First-principles data

Mg2Zn2CdSe4Te in #8 (ordered, space group R3m, 40% unlike pairs) was studied in DFT-PBEsol, where its energy difference ΔE with respect to the Cm arrangement having 47% dissimilar-atom pairs equals 5.575 meV atom⁻¹.